- SnSi4Ge2C3 [Cm]: DFT (r2SCAN) E_form 0.28 eV per atom